Crystal  Case  Functional  Remark  Result
amorphous In₂O₃  In atom (bonded to 6 O; 2.68 Å from the defect) at interstitial H (charge +1; as a hydroxyl; nearest metals In at 2.6 Å, In at 2.6 Å, In at 2.6 Å, In at 2.7 Å and In at 2.8 Å)  r2SCAN meta-GGA  such values missed their lab check, which had only other elements; a learned potential made the glass  ¹¹⁵In nuclear quadrupole coupling constant (C_Q) -255 MHz; electric field gradient asymmetry parameter 0.63
amorphous In-Ga oxide (In:Ga = 1:1)  In atom (neighbours O at 2.07, 2.10, 2.12, 2.30 and 2.32 Å; nearest metal In at 3.18 Å; 1.93 Å from the defect) at an O vacancy (charge +2; the missing O was bonded to 2 In and 1 Ga; nearest metals In at 1.9 Å, In at 2.3 Å, Ga at 2.6 Å, Ga at 3.1 Å and In at 3.2 Å)  r2SCAN meta-GGA  such values missed their lab check, which had only other elements; a learned potential made the glass  ¹¹⁵In nuclear quadrupole coupling constant (C_Q) -290 MHz; electric field gradient asymmetry parameter 0.74
amorphous oxide with a metal composition of In:Ga:Zn = 10:1:1  In atom (bonded to 5 O; 3.09 Å from the defect) at an O vacancy holding one H (charge -1; as H on metal; the missing O was bonded to 2 In and 1 Ga; nearest metals In at 1.6 Å, In at 2.1 Å, Ga at 2.4 Å, Zn at 3.6 Å and In at 3.9 Å)  r2SCAN meta-GGA  such values missed their lab check, which had only other elements; a learned potential made the glass; it may ionize in a larger cell; metals trap two of the electrons, and in HSE06 such forms are almost never as stable as charge +1  ¹¹⁵In nuclear quadrupole coupling constant (C_Q) -262 MHz; electric field gradient asymmetry parameter 0.89
amorphous oxide with a metal composition of In:Ga:Zn = 1:4:1  In atom (bonded to 5 O; 3.41 Å from the defect) at interstitial H (charge -1; as a hydroxyl; nearest metals Zn at 2.4 Å, Ga at 2.5 Å, Zn at 2.6 Å, Ga at 2.6 Å and In at 3.1 Å)  HSE06 on r2SCAN geometries  such values missed their lab check, which had only other elements; a learned potential made the glass; metals trap two of the electrons, and in HSE06 such forms are almost never as stable as charge +1; includes a lasting rearrangement of the glass  ¹¹⁵In nuclear quadrupole coupling constant (C_Q) -210 MHz
amorphous oxide with a metal composition of In:Ga:Zn = 2:3:1  In atom (bonded to 5 O; 3.18 Å from the defect) at interstitial H (charge -1; as H on metal; nearest metals In at 1.8 Å, In at 2.1 Å, Ga at 2.7 Å, Ga at 2.8 Å and In at 3.2 Å)  LAK on r2SCAN geometries  such values missed their lab check, which had only other elements; a learned potential made the glass; the structure isn't a minimum in HSE06; usually not the lowest form at this charge; includes a lasting rearrangement of the glass  ¹¹⁵In nuclear quadrupole coupling constant (C_Q) 253 MHz
amorphous oxide with a metal composition of In:Ga:Zn = 3:2:1  In atom (bonded to 5 O; to 4 O without the defect; 3.40 Å from the defect) at an O vacancy holding one H (charge +1; as H on metal; the missing O was bonded to 2 In, 1 Ga and 1 Zn; nearest metals Ga at 1.8 Å, Zn at 2.1 Å, In at 2.2 Å, In at 2.5 Å and In at 3.4 Å)  HSE06 on r2SCAN geometries  such values missed their lab check, which had only other elements; a learned potential made the glass; the sign means little, as η is near 1  ¹¹⁵In nuclear quadrupole coupling constant (C_Q) 336 MHz
amorphous ternary oxide containing indium and gallium in a mole ratio of 1 to 5  In atom (bonded to 6 O at 2.11 to 2.46 Å), quenched sample no. 6, free of defects  HSE06 on r2SCAN geometries  such values missed their lab check, which had only other elements; a learned potential made the glass  ¹¹⁵In nuclear quadrupole coupling constant (C_Q) 190 MHz
amorphous In-Ga oxide (In:Ga = 2:1)  In atom (bonded to 6 O; 3.88 Å from the defect) at an O vacancy (charge 0; the missing O was bonded to 1 In and 2 Ga; nearest metals In at 1.5 Å, Ga at 1.9 Å, In at 3.2 Å, Ga at 3.2 Å and Ga at 3.4 Å)  r2SCAN meta-GGA  such values missed their lab check, which had only other elements; a learned potential made the glass; includes a lasting rearrangement of the glass  ¹¹⁵In nuclear quadrupole coupling constant (C_Q) 333 MHz; electric field gradient asymmetry parameter 0.30